Simulation summary

| Formula | Space group | Method | Result |
|---|---|---|---|
| monoclinic Rb₃BrClF | P2₁/m, no. 11 | r2SCAN+rVV10 | electron density of states mass 0.42 m_e; effective density of conduction states at 300 K 6.9e+18 per cm³; distance to the next conduction band 1.13 eV; hole mass 8.0 m_e; hole density of states mass 7.7 m_e; effective density of valence states at 300 K 5.3e+20 per cm³ |
| tetragonal cesium azide | - | DFT (r2SCAN) | electron density of states mass 1.5 m_e; effective density of conduction states at 300 K 4.5e+19 per cm³; distance to the next conduction band 0.04 eV; hole mass 4.6 m_e; hole density of states mass 7.5 m_e; effective density of valence states at 300 K 5.2e+20 per cm³ |
| trigonal MoBaRbF₆ | P3̄1c, no. 163 | r2SCAN+U | electron density of states mass 0.36 m_e; effective density of conduction states at 300 K 5.4e+18 per cm³; distance to the next conduction band of its spin 0.56 eV; distance to the conduction bottom of the other spin 0.09 eV; hole mass 40 m_e; hole density of states mass 15 m_e |
| Cs2Tl3F5 | C2/m | DFT (r2SCAN) | electron density of states mass 1.2 m_e; effective density of conduction states at 300 K 3.5e+19 per cm³; distance to the next conduction band 0.47 eV; hole mass 2.3 m_e; hole density of states mass 4.6 m_e; effective density of valence states at 300 K 2.5e+20 per cm³ |
| cubic ordered ZnTe₀.₂₅Se₀.₇₅ | P4̄3m, no. 215 | r2SCAN+rVV10 | electron density of states mass 0.13 m_e; effective density of conduction states at 300 K 1.2e+18 per cm³; distance to the next conduction band 1.39 eV; hole mass 0.61 m_e; hole density of states mass 1.8 m_e; effective density of valence states at 300 K 6.1e+19 per cm³ |
| monoclinic CrGaLiO₄ | C2/c, no. 15 | r2SCAN+U | electron density of states mass 2.9 m_e; effective density of conduction states at 300 K 1.2e+20 per cm³; distance to the next conduction band of its spin 0.00 eV; distance to the conduction bottom of the other spin 1.63 eV; hole mass 3.3 m_e; hole density of states mass 7.2 m_e |
| tetragonal BiCa₂Ba₂SbSe | I4mm, no. 107 | r2SCAN+rVV10 | electron density of states mass 0.35 m_e; effective density of conduction states at 300 K 5.2e+18 per cm³; distance to the next conduction band 0.67 eV; hole mass 0.54 m_e; hole density of states mass 1.5 m_e; effective density of valence states at 300 K 4.6e+19 per cm³ |
| triclinic C₁₅H₁₇N₃O₃S | P1̄, no. 2 | r2SCAN+rVV10 | electron density of states mass 11 m_e; effective density of conduction states at 300 K 9.1e+20 per cm³; distance to the next conduction band 0.00 eV; hole mass 1.9 m_e; hole density of states mass 3.2 m_e; effective density of valence states at 300 K 1.5e+20 per cm³ |
| AgPSe4 | P-1 | r2SCAN+rVV10 | electron density of states mass 2.2 m_e; effective density of conduction states at 300 K 8.5e+19 per cm³; distance to the next conduction band 0.09 eV; hole mass 2.0 m_e; hole density of states mass 3.7 m_e; effective density of valence states at 300 K 1.8e+20 per cm³ |
| C4H6N4O8 | P-1 | r2SCAN+rVV10 | electron density of states mass 9.5 m_e; effective density of conduction states at 300 K 7.4e+20 per cm³; distance to the next conduction band 0.01 eV; hole mass 13 m_e; hole density of states mass 11 m_e; effective density of valence states at 300 K 9e+20 per cm³ |
| Rb2ZrIBr5 | I4mm | r2SCAN+rVV10 | electron density of states mass 6.3 m_e; effective density of conduction states at 300 K 3.9e+20 per cm³; distance to the next conduction band 0.00 eV; hole mass 1.2 m_e; hole density of states mass 2.6 m_e; effective density of valence states at 300 K 1.1e+20 per cm³ |
| trigonal UPaPbS₆ | P3̄1c, no. 163 | r2SCAN+rVV10 | electron density of states mass 22 m_e; effective density of conduction states at 300 K 2.7e+21 per cm³; distance to the next conduction band of its spin 0.00 eV; hole mass 0.44 m_e; hole density of states mass 0.42 m_e; effective density of valence states at 300 K 6.8e+18 per cm³ |
| trigonal CrPbNaF₆ | P3̄1c, no. 163 | r2SCAN+U | electron density of states mass 4.3 m_e; effective density of conduction states at 300 K 2.2e+20 per cm³; distance to the next conduction band of its spin 0.07 eV; distance to the conduction bottom of the other spin 0.81 eV; hole mass 3.2 m_e; hole density of states mass 3.0 m_e |
| Rb2SrV4O12 | P4/nbm | DFT (r2SCAN) | electron density of states mass 3.9 m_e; effective density of conduction states at 300 K 1.9e+20 per cm³; distance to the next conduction band 0.00 eV; hole mass 5.5 m_e; hole density of states mass 5.4 m_e; effective density of valence states at 300 K 3.2e+20 per cm³ |
| orthorhombic CuNaS₂ | Pnnm, no. 58 | DFT (r2SCAN) | electron density of states mass 4.6 m_e; effective density of conduction states at 300 K 2.5e+20 per cm³; distance to the next conduction band 0.00 eV; hole mass 2.4 m_e; hole density of states mass 4.7 m_e; effective density of valence states at 300 K 2.5e+20 per cm³ |
| monoclinic TbRbCs₂Cl₆ | P2₁/c, no. 14 | r2SCAN+rVV10 | electron density of states mass 3.1 m_e; effective density of conduction states at 300 K 1.3e+20 per cm³; distance to the next conduction band 0.00 eV; hole mass 18 m_e; hole density of states mass 15 m_e; effective density of valence states at 300 K 1.5e+21 per cm³ |
| tetragonal EuRb₂P₄O₁₂ | I4̄, no. 82 | DFT (r2SCAN) | electron density of states mass 0.34 m_e; effective density of conduction states at 300 K 5.1e+18 per cm³; distance to the next conduction band of its spin 1.36 eV; distance to the conduction bottom of the other spin 0.06 eV; hole density of states mass 30 m_e; effective density of valence states at 300 K 4.1e+21 per cm³ |
| Cu3MnS4 | P-43m | DFT (r2SCAN) | electron density of states mass 8.4 m_e; effective density of conduction states at 300 K 6.1e+20 per cm³; distance to the next conduction band of its spin 0.00 eV; hole mass 1.0 m_e; hole density of states mass 1.6 m_e; effective density of valence states at 300 K 4.9e+19 per cm³ |
| monoclinic MnCdKBr₅ | C2/c, no. 15 | r2SCAN+U+rVV10 | electron density of states mass 0.48 m_e; effective density of conduction states at 300 K 8.5e+18 per cm³; distance to the next conduction band of its spin 0.48 eV; hole mass 5.1 m_e; hole density of states mass 6.5 m_e; effective density of valence states at 300 K 4.1e+20 per cm³ |
| orthorhombic bismuth copper oxysulfide | C222₁, no. 20 | DFT (r2SCAN) | electron density of states mass 0.66 m_e; effective density of conduction states at 300 K 1.3e+19 per cm³; distance to the next conduction band 0.21 eV; hole mass 1.7 m_e; hole density of states mass 4.8 m_e; effective density of valence states at 300 K 2.7e+20 per cm³ |
| monoclinic WCuCa₂O₆ | P2₁/c, no. 14 | DFT (r2SCAN) | electron density of states mass 1.4 m_e; effective density of conduction states at 300 K 4.1e+19 per cm³; distance to the next conduction band of its spin 0.18 eV; hole mass 1.2 m_e; hole density of states mass 4.1 m_e; effective density of valence states at 300 K 2.1e+20 per cm³ |
| orthorhombic PuHgRbS₃ | Cmcm, no. 63 | r2SCAN+rVV10 | electron density of states mass 5.3 m_e; effective density of conduction states at 300 K 3e+20 per cm³; distance to the next conduction band of its spin 0.08 eV; distance to the conduction bottom of the other spin 0.19 eV; hole mass 3.4 m_e; hole density of states mass 2.4 m_e |
| tetragonal VRb₄Te₄ | P4₂/nmc, no. 137 | r2SCAN+rVV10 | electron density of states mass 3.3 m_e; effective density of conduction states at 300 K 1.5e+20 per cm³; distance to the next conduction band of its spin 0.00 eV; distance to the conduction bottom of the other spin 1.00 eV; hole mass 9.2 m_e; hole density of states mass 8.5 m_e |
| trigonal CrMgCsF₆ | P312, no. 149 | r2SCAN+U | electron density of states mass 13 m_e; effective density of conduction states at 300 K 1.2e+21 per cm³; distance to the next conduction band of its spin 0.03 eV; distance to the conduction bottom of the other spin 0.91 eV; hole density of states mass 23 m_e; effective density of valence states at 300 K 2.8e+21 per cm³ |
| monoclinic CsLaN₄H₈ | Cc, no. 9 | DFT (r2SCAN) | electron density of states mass 0.49 m_e; effective density of conduction states at 300 K 8.5e+18 per cm³; distance to the next conduction band 1.20 eV; hole mass 7.2 m_e; hole density of states mass 8.3 m_e; effective density of valence states at 300 K 6e+20 per cm³ |
| monoclinic HfMgNa₂S₄ | P2/m, no. 10 | DFT (r2SCAN) | electron density of states mass 1.4 m_e; effective density of conduction states at 300 K 3.9e+19 per cm³; distance to the next conduction band 1.62 eV; hole mass 1.2 m_e; hole density of states mass 2.6 m_e; effective density of valence states at 300 K 1.1e+20 per cm³ |
| Ag3PdF6 | Fmmm | DFT (r2SCAN) | electron density of states mass 2.9 m_e; effective density of conduction states at 300 K 1.2e+20 per cm³; distance to the next conduction band of its spin 0.70 eV; hole mass 6.8 m_e; hole density of states mass 7.4 m_e; effective density of valence states at 300 K 5e+20 per cm³ |
| monoclinic Ag₃LiNa₂Cl₆ | C2/m, no. 12 | DFT (r2SCAN) | electron density of states mass 0.38 m_e; effective density of conduction states at 300 K 6e+18 per cm³; distance to the next conduction band 2.22 eV; hole mass 2.7 m_e; hole density of states mass 7.9 m_e; effective density of valence states at 300 K 5.5e+20 per cm³ |
| monoclinic PdCdKCl₆ | C2, no. 5 | r2SCAN+rVV10 | electron density of states mass 10 m_e; effective density of conduction states at 300 K 8.2e+20 per cm³; distance to the next conduction band of its spin 0.08 eV; hole mass 43 m_e; hole density of states mass 14 m_e; effective density of valence states at 300 K 1.3e+21 per cm³ |
| beta-yttrium disilicate | C2/m, no. 12 | DFT (r2SCAN) | electron density of states mass 0.56 m_e; effective density of conduction states at 300 K 1.1e+19 per cm³; distance to the next conduction band 0.84 eV; hole mass 3.2 m_e; hole density of states mass 4.2 m_e; effective density of valence states at 300 K 2.2e+20 per cm³ |
| triclinic FeHg₂RbF₈ | P1̄, no. 2 | r2SCAN+U | electron density of states mass 0.73 m_e; effective density of conduction states at 300 K 1.6e+19 per cm³; distance to the next conduction band of its spin 0.44 eV; hole mass 2.4 m_e; hole density of states mass 4.8 m_e; effective density of valence states at 300 K 2.7e+20 per cm³ |
| triclinic C₈H₇F₃O₆PbS | P1̄, no. 2 | r2SCAN+rVV10 | electron density of states mass 4.0 m_e; effective density of conduction states at 300 K 2e+20 per cm³; distance to the next conduction band 0.02 eV; hole mass 10 m_e; hole density of states mass 8.3 m_e; effective density of valence states at 300 K 6e+20 per cm³ |